{"formula": "SnGeSiO6", "sg": "P312", "case": "(11-20) surface, 9.6 Å film", "xc": "r2SCAN+rVV10", "remark": "doubtful: it includes the strain energy of another functional's geometry", "surface energy [J/m2]": 1.91}
{"formula": "zirconium germanate (ZrGeO₄)", "sg": "P4/nbm", "xc": "HSE", "remark": "doubtful: the cell and its end members may not have kept one structure", "energy of mixing from GeO2 and ZrO2 in the Pbcn structure [meV/atom]": -8.254}